Simulation summary

BaSrTi2O6 (110) [I4mm] [perovskite (100)] with a BaO (100) [Fm-3m] overlayer; r2SCAN+rVV10 with HSE06 band edges; valence offset (film less substrate): 0.129 eV; conduction offset (film less substrate): 0.0510 eV
Fd-3m Ge(110) on R-3m RbHoSe2(0001); r2SCAN+rVV10 with HSE06 band edges (remark: 4f levels left out); valence offset (film less substrate): 0.0386 eV; conduction offset (film less substrate): -1.85 eV
copper containing dissolved potassium at 750 kelvin; DFT (r2SCAN); free energy of segregation to grain boundaries: -1.81 eV; segregation energy at the deepest site: -1.99 eV; volume added per dissolved atom: 16.7 Å³
GeTe (11-20) [R3m] with a Ba2CaWO6 (112) [I4/m] overlayer; r2SCAN+rVV10 with HSE06 band edges; valence offset (film less substrate): -3.55 eV; conduction offset (film less substrate): -0.0120 eV
F-43m ZnSe(110) on Fm-3m Li2S(110); r2SCAN+rVV10 with HSE06 band edges; valence offset (film less substrate): 1.21 eV; conduction offset (film less substrate): -0.769 eV
junction between β-Al0.5In0.25Ga1.25O3 and β-Al1.25In0.5Ga0.25O3 grown on β-Al1.25In0.5Ga0.25O3(010); a dielectric-dependent hybrid with spin–orbit coupling (remark: this method failed a lab check: barrier for holes); hole barrier from the first layer into the second: 0.257 eV
junction between InxGa1−xAs (x = 0.9375) and InxAl1−xP (x = 0.75) grown on AlAs0.375Sb0.625(001); HSE06 with spin–orbit coupling; electron barrier from the first layer into the second: 0.785 eV; hole barrier from the first layer into the second: 0.443 eV; theoretical first layer's gap: 0.334 eV; theoretical second layer's gap: 1.56 eV
Lu2O3 (100) [Ia-3] with an Y2Ti2O7 (100) [Fd-3m] overlayer; r2SCAN+rVV10 with HSE06 band edges; valence offset (film less substrate): 0.520 eV; conduction offset (film less substrate): -0.694 eV
PbGe2O6 (space group #162); DFT (r2SCAN); net moment: 0.00 μB/atom
film of CaF2 (111) [Fm-3m] on MoO3 (100) [Pnma], coincidence cell 2; r2SCAN+rVV10; work of separation: 0.155 J/m²; shortest distance across: 2.66 Å; interface dipole: -0.0780 eV
Ta/CdZnTe2 (001) contact; r2SCAN with HSE06 band edges (remark: this method failed a lab check: a barrier's change between two contacts on one III–V crystal; this method failed a lab check: a barrier's change between two nitrides or other such compounds on Si or Ge); electron barrier: 0.884 eV; hole barrier: 0.593 eV
film of AlAs (111)B [F-43m] on InSe (0001) [R3m], coincidence cell 2; r2SCAN+rVV10; work of separation: 0.440 J/m²; shortest distance across: 2.49 Å; interface dipole: 0.541 eV